Computed values

Co8P8Te5Se3 [P1], -3% biaxial strain in the (001) plane, other dimensions held
functional: PBEsol
m_e*: 1.53 m0